Relaxed structures from a DFT study of the etch step F2(g) → 2 F (near the surface, with no covalent bond to it), with none of the surface's bonds parted, where those two aren't free atoms, but lie 2.0 Å apart as the molecule's anion (the first reaction of F2 near the C-C back bond of (*C)3CH) on diamond(111), with one H on each top C atom

They can include metastable forms, forms that only their symmetry keeps from distorting, and reference structures, such as a clean host or a free molecule. Many lattices were held, and may come from another functional. Learned potentials proposed many of the starting structures, and made any amorphous part.

A slab (96 C, 2 F and 32 H atoms), relaxed in r2SCAN+rVV10 with the first 48 atoms held:
130
Lattice="10.0616 0 0 -5.0308 8.7136 0 0 0 22.5" pbc="T T F"
H 1.258 0.726 6
H 3.773 0.726 6
H 6.288 0.726 6
H 8.804 0.726 6
H 0 2.905 6
H 2.515 2.905 6
H 5.031 2.905 6
H 7.546 2.905 6
H -1.258 5.083 6
H 1.258 5.083 6
H 3.773 5.083 6
H 6.288 5.083 6
H -2.515 7.261 6
H 0 7.261 6
H 2.515 7.261 6
H 5.031 7.261 6
C 1.258 0.726 7.101
C 3.773 0.726 7.101
C 6.288 0.726 7.101
C 8.804 0.726 7.101
C 0 2.905 7.101
C 2.515 2.905 7.101
C 5.031 2.905 7.101
C 7.546 2.905 7.101
C -1.258 5.083 7.101
C 1.258 5.083 7.101
C 3.773 5.083 7.101
C 6.288 5.083 7.101
C -2.515 7.261 7.101
C 0 7.261 7.101
C 2.515 7.261 7.101
C 5.031 7.261 7.101
C 0 0 7.615
C 2.515 0 7.615
C 5.031 0 7.615
C 7.546 0 7.615
C -1.258 2.178 7.615
C 1.258 2.178 7.615
C 3.773 2.178 7.615
C 6.288 2.178 7.615
C -2.515 4.357 7.615
C 0 4.357 7.615
C 2.515 4.357 7.615
C 5.031 4.357 7.615
C -3.773 6.535 7.615
C -1.258 6.535 7.615
C 1.258 6.535 7.615
C 3.773 6.535 7.615
C -1.255 2.177 9.152
C 1.261 2.177 9.152
C 3.776 2.177 9.152
C 6.291 2.177 9.152
C -2.513 4.355 9.152
C 0.003 4.356 9.151
C 2.518 4.356 9.151
C 5.033 4.355 9.152
C -3.77 6.534 9.152
C -1.255 6.533 9.151
C 1.26 6.534 9.151
C 3.776 6.534 9.151
C -5.028 8.712 9.152
C -2.512 8.712 9.152
C 0.003 8.712 9.152
C 2.518 8.712 9.152
C -0.003 1.454 9.67
C 2.513 1.454 9.67
C 5.028 1.453 9.67
C 7.543 1.454 9.67
C -1.26 3.633 9.67
C 1.255 3.633 9.67
C 3.77 3.633 9.67
C 6.286 3.632 9.67
C -2.518 5.811 9.669
C -0.003 5.811 9.67
C 2.512 5.811 9.669
C 5.028 5.811 9.67
C -3.776 7.989 9.67
C -1.261 7.989 9.67
C 1.254 7.989 9.67
C 3.77 7.989 9.67
C 0 1.453 11.213
C 2.516 1.452 11.214
C 5.032 1.451 11.214
C 7.546 1.451 11.213
C -1.257 3.632 11.212
C 1.258 3.634 11.211
C 3.773 3.632 11.213
C 6.289 3.631 11.213
C -2.513 5.808 11.212
C 0.001 5.809 11.209
C 2.513 5.81 11.21
C 5.03 5.809 11.213
C -3.772 7.987 11.213
C -1.254 7.985 11.212
C 1.258 7.984 11.21
C 3.772 7.987 11.212
C 1.254 0.728 11.704
C 3.769 0.727 11.705
C 6.284 0.725 11.705
C 8.8 0.728 11.704
C -0.004 2.909 11.706
C 2.51 2.908 11.705
C 5.026 2.907 11.704
C 7.543 2.907 11.704
C -1.261 5.086 11.707
C 1.252 5.087 11.71
C 3.766 5.088 11.705
C 6.285 5.086 11.704
C -2.518 7.263 11.705
C -0.005 7.263 11.711
C 2.511 7.264 11.706
C 5.026 7.264 11.704
H 1.254 0.728 12.807
H 3.774 0.721 12.808
H 6.285 0.712 12.808
H 8.798 0.726 12.807
H -0.003 2.92 12.808
H 2.507 2.914 12.808
H 5.027 2.907 12.807
H 7.544 2.907 12.807
H -1.238 5.098 12.808
H 1.239 5.108 12.809
H 3.755 5.094 12.808
H 6.286 5.086 12.806
H 0.008 7.241 12.809
H -2.509 7.258 12.808
H 2.487 7.251 12.807
H 5.024 7.263 12.806
F -0.117 5.712 14.445
F 1.449 6.677 14.447

A slab (96 C, 2 F and 32 H atoms, net moment 2 μB), relaxed in r2SCAN+rVV10 with the first 48 atoms held:
130
Lattice="10.0616 0 0 -5.0308 8.7136 0 0 0 22.5" pbc="T T F"
H 1.258 0.726 6
H 3.773 0.726 6
H 6.288 0.726 6
H 8.804 0.726 6
H 0 2.905 6
H 2.515 2.905 6
H 5.031 2.905 6
H 7.546 2.905 6
H -1.258 5.083 6
H 1.258 5.083 6
H 3.773 5.083 6
H 6.288 5.083 6
H -2.515 7.261 6
H 0 7.261 6
H 2.515 7.261 6
H 5.031 7.261 6
C 1.258 0.726 7.101
C 3.773 0.726 7.101
C 6.288 0.726 7.101
C 8.804 0.726 7.101
C 0 2.905 7.101
C 2.515 2.905 7.101
C 5.031 2.905 7.101
C 7.546 2.905 7.101
C -1.258 5.083 7.101
C 1.258 5.083 7.101
C 3.773 5.083 7.101
C 6.288 5.083 7.101
C -2.515 7.261 7.101
C 0 7.261 7.101
C 2.515 7.261 7.101
C 5.031 7.261 7.101
C 0 0 7.615
C 2.515 0 7.615
C 5.031 0 7.615
C 7.546 0 7.615
C -1.258 2.178 7.615
C 1.258 2.178 7.615
C 3.773 2.178 7.615
C 6.288 2.178 7.615
C -2.515 4.357 7.615
C 0 4.357 7.615
C 2.515 4.357 7.615
C 5.031 4.357 7.615
C -3.773 6.535 7.615
C -1.258 6.535 7.615
C 1.258 6.535 7.615
C 3.773 6.535 7.615
C 1.258 6.535 9.15
C 0.001 0 9.151
C 2.516 0 9.152
C 5.031 -0.001 9.151
C 7.546 -0.001 9.151
C -1.257 2.178 9.151
C 1.258 2.179 9.151
C 3.774 2.178 9.152
C 6.289 2.178 9.152
C -2.515 4.357 9.151
C 0 4.357 9.15
C 2.516 4.357 9.151
C 5.031 4.357 9.152
C -3.773 6.535 9.151
C -1.257 6.535 9.151
C 3.773 6.535 9.151
C 0 1.453 9.671
C 2.515 1.453 9.671
C 5.03 1.452 9.671
C 7.546 1.452 9.67
C -1.258 3.631 9.67
C 1.257 3.631 9.671
C 3.772 3.631 9.671
C 6.288 3.631 9.67
C -2.516 5.81 9.67
C 0 5.81 9.67
C 2.515 5.809 9.67
C 5.03 5.809 9.671
C -3.773 7.988 9.671
C -1.258 7.987 9.672
C 1.257 7.988 9.67
C 3.773 7.988 9.67
C 0 1.454 11.213
C 2.516 1.452 11.214
C 5.032 1.451 11.214
C 7.546 1.451 11.212
C -1.257 3.633 11.21
C 1.257 3.635 11.211
C 3.772 3.632 11.214
C 6.289 3.631 11.212
C -2.513 5.808 11.211
C 0.001 5.809 11.207
C 2.512 5.81 11.208
C 5.029 5.809 11.213
C -3.772 7.986 11.213
C -1.253 7.984 11.213
C 1.258 7.984 11.209
C 3.771 7.986 11.21
C 1.257 0.726 11.705
C 3.773 0.724 11.707
C 6.289 0.722 11.706
C 8.803 0.725 11.705
C 0 2.908 11.706
C 2.513 2.907 11.706
C 5.03 2.905 11.705
C 7.547 2.905 11.704
C -1.257 5.083 11.706
C 1.256 5.085 11.713
C 3.769 5.086 11.707
C 6.289 5.084 11.705
C -2.513 7.26 11.707
C 0.003 7.258 11.714
C 2.516 7.262 11.706
C 5.03 7.262 11.705
H 1.258 0.727 12.808
H 3.776 0.718 12.809
H 6.29 0.709 12.808
H 8.801 0.722 12.807
H 0 2.922 12.808
H 2.509 2.914 12.808
H 5.031 2.906 12.808
H 7.549 2.907 12.806
H -1.222 5.102 12.807
H 1.244 5.119 12.813
H 3.751 5.096 12.809
H 6.291 5.085 12.806
H 0.017 7.22 12.814
H 2.486 7.237 12.807
H -2.501 7.252 12.809
H 5.025 7.261 12.806
F -0.198 5.772 14.364
F 1.663 6.44 14.376

A slab (96 C, 2 F and 32 H atoms), relaxed in r2SCAN+rVV10 with the first 48 atoms held:
130
Lattice="10.0616 0 0 -5.0308 8.7136 0 0 0 22.5" pbc="T T F"
H 1.258 0.726 6
H 3.773 0.726 6
H 6.288 0.726 6
H 8.804 0.726 6
H 0 2.905 6
H 2.515 2.905 6
H 5.031 2.905 6
H 7.546 2.905 6
H -1.258 5.083 6
H 1.258 5.083 6
H 3.773 5.083 6
H 6.288 5.083 6
H -2.515 7.261 6
H 0 7.261 6
H 2.515 7.261 6
H 5.031 7.261 6
C 1.258 0.726 7.101
C 3.773 0.726 7.101
C 6.288 0.726 7.101
C 8.804 0.726 7.101
C 0 2.905 7.101
C 2.515 2.905 7.101
C 5.031 2.905 7.101
C 7.546 2.905 7.101
C -1.258 5.083 7.101
C 1.258 5.083 7.101
C 3.773 5.083 7.101
C 6.288 5.083 7.101
C -2.515 7.261 7.101
C 0 7.261 7.101
C 2.515 7.261 7.101
C 5.031 7.261 7.101
C 0 0 7.615
C 2.515 0 7.615
C 5.031 0 7.615
C 7.546 0 7.615
C -1.258 2.178 7.615
C 1.258 2.178 7.615
C 3.773 2.178 7.615
C 6.288 2.178 7.615
C -2.515 4.357 7.615
C 0 4.357 7.615
C 2.515 4.357 7.615
C 5.031 4.357 7.615
C -3.773 6.535 7.615
C -1.258 6.535 7.615
C 1.258 6.535 7.615
C 3.773 6.535 7.615
C -1.255 2.177 9.152
C 1.261 2.177 9.152
C 3.776 2.177 9.151
C 6.291 2.177 9.151
C -2.513 4.356 9.152
C 0.003 4.355 9.152
C 2.518 4.355 9.152
C 5.033 4.355 9.152
C -3.771 6.534 9.153
C -1.255 6.534 9.152
C 1.26 6.534 9.151
C 3.775 6.534 9.152
C -5.028 8.712 9.152
C -2.513 8.712 9.152
C 0.003 8.712 9.15
C 2.517 8.712 9.151
C -0.003 1.454 9.67
C 2.512 1.455 9.67
C 5.027 1.454 9.67
C 7.542 1.455 9.67
C -1.261 3.633 9.67
C 1.255 3.633 9.67
C 3.769 3.632 9.669
C 6.285 3.632 9.67
C -2.519 5.811 9.67
C -0.004 5.811 9.67
C 2.512 5.811 9.67
C 5.027 5.811 9.67
C -3.776 7.99 9.67
C -1.261 7.99 9.67
C 1.254 7.99 9.669
C 3.769 7.99 9.67
C 0 1.452 11.213
C 2.519 1.451 11.211
C 5.031 1.452 11.209
C 7.543 1.45 11.211
C -1.259 3.63 11.213
C 1.259 3.63 11.213
C 3.775 3.629 11.211
C 6.287 3.629 11.212
C -2.515 5.81 11.214
C 0 5.811 11.211
C 2.515 5.81 11.213
C 5.03 5.809 11.213
C -3.772 7.988 11.214
C -1.255 7.989 11.21
C 1.255 7.989 11.21
C 3.771 7.988 11.213
C 1.254 0.73 11.705
C 3.768 0.73 11.71
C 6.281 0.73 11.711
C 8.797 0.73 11.705
C -0.005 2.908 11.705
C 2.512 2.906 11.705
C 5.025 2.907 11.707
C 7.539 2.906 11.706
C -1.262 5.087 11.705
C 1.252 5.086 11.704
C 3.767 5.085 11.705
C 6.284 5.084 11.705
C -2.518 7.266 11.707
C -0.005 7.265 11.706
C 2.507 7.266 11.706
C 5.026 7.265 11.705
H 1.261 0.73 12.808
H 3.793 0.729 12.809
H 6.256 0.728 12.81
H 8.792 0.73 12.808
H -0.004 2.908 12.808
H 2.522 2.901 12.808
H 5.026 2.88 12.809
H 7.53 2.9 12.808
H -1.26 5.089 12.808
H 1.251 5.09 12.807
H 3.768 5.081 12.808
H 6.284 5.08 12.808
H -2.507 7.272 12.809
H -0.006 7.29 12.808
H 2.496 7.272 12.808
H 5.026 7.265 12.808
F 5 1.624 14.446
F -0.025 8.493 14.438

A slab (96 C, 2 F and 32 H atoms, net moment 2 μB), relaxed in r2SCAN+rVV10 with the first 48 atoms held:
130
Lattice="10.0616 0 0 -5.0308 8.7136 0 0 0 22.5" pbc="T T F"
H 1.258 0.726 6
H 3.773 0.726 6
H 6.288 0.726 6
H 8.804 0.726 6
H 0 2.905 6
H 2.515 2.905 6
H 5.031 2.905 6
H 7.546 2.905 6
H -1.258 5.083 6
H 1.258 5.083 6
H 3.773 5.083 6
H 6.288 5.083 6
H -2.515 7.261 6
H 0 7.261 6
H 2.515 7.261 6
H 5.031 7.261 6
C 1.258 0.726 7.101
C 3.773 0.726 7.101
C 6.288 0.726 7.101
C 8.804 0.726 7.101
C 0 2.905 7.101
C 2.515 2.905 7.101
C 5.031 2.905 7.101
C 7.546 2.905 7.101
C -1.258 5.083 7.101
C 1.258 5.083 7.101
C 3.773 5.083 7.101
C 6.288 5.083 7.101
C -2.515 7.261 7.101
C 0 7.261 7.101
C 2.515 7.261 7.101
C 5.031 7.261 7.101
C 0 0 7.615
C 2.515 0 7.615
C 5.031 0 7.615
C 7.546 0 7.615
C -1.258 2.178 7.615
C 1.258 2.178 7.615
C 3.773 2.178 7.615
C 6.288 2.178 7.615
C -2.515 4.357 7.615
C 0 4.357 7.615
C 2.515 4.357 7.615
C 5.031 4.357 7.615
C -3.773 6.535 7.615
C -1.258 6.535 7.615
C 1.258 6.535 7.615
C 3.773 6.535 7.615
C 5.031 0 9.15
C 0.001 0 9.153
C 2.516 0 9.151
C 7.546 -0.001 9.151
C -1.258 2.178 9.152
C 1.258 2.178 9.152
C 3.774 2.178 9.15
C 6.289 2.178 9.15
C -2.515 4.357 9.151
C 0 4.356 9.151
C 2.516 4.357 9.151
C 5.031 4.357 9.151
C -3.772 6.535 9.152
C -1.257 6.536 9.151
C 1.258 6.535 9.151
C 3.774 6.535 9.152
C 0 1.452 9.672
C 2.516 1.453 9.671
C 5.031 1.452 9.67
C 7.546 1.452 9.672
C -1.258 3.63 9.671
C 1.258 3.631 9.671
C 3.773 3.631 9.67
C 6.289 3.631 9.67
C -2.515 5.809 9.671
C 0 5.809 9.67
C 2.515 5.809 9.671
C 5.031 5.809 9.671
C -3.772 7.988 9.672
C -1.258 7.988 9.671
C 1.258 7.988 9.671
C 3.773 7.987 9.672
C 7.542 1.45 11.212
C 0.001 1.451 11.215
C 2.521 1.451 11.213
C 5.032 1.451 11.207
C -1.259 3.63 11.214
C 1.26 3.63 11.214
C 3.777 3.628 11.21
C 6.287 3.629 11.209
C -2.514 5.81 11.213
C 0.001 5.811 11.21
C 2.516 5.809 11.213
C 5.031 5.808 11.213
C -3.77 7.988 11.214
C -1.253 7.99 11.21
C 1.256 7.989 11.209
C 3.772 7.987 11.214
C 1.261 0.727 11.708
C 3.777 0.727 11.714
C 6.286 0.726 11.714
C 8.802 0.726 11.707
C 0 2.905 11.706
C 2.519 2.903 11.707
C 5.032 2.904 11.706
C 7.544 2.903 11.707
C -1.256 5.084 11.706
C 1.257 5.083 11.705
C 3.773 5.081 11.705
C 6.29 5.081 11.705
C -2.511 7.263 11.708
C 0.001 7.261 11.707
C 2.512 7.262 11.707
C 5.032 7.262 11.706
H 1.271 0.727 12.81
H 3.818 0.727 12.814
H 6.248 0.727 12.814
H 8.792 0.726 12.81
H 0 2.905 12.809
H 2.533 2.897 12.809
H 5.033 2.863 12.806
H 7.53 2.896 12.808
H -1.254 5.089 12.808
H 1.256 5.089 12.807
H 3.774 5.075 12.807
H 6.289 5.075 12.807
H -2.496 7.271 12.81
H 0.001 7.3 12.808
H 2.498 7.27 12.809
H 5.032 7.261 12.809
F 5.059 1.725 14.371
F -0.031 8.467 14.358
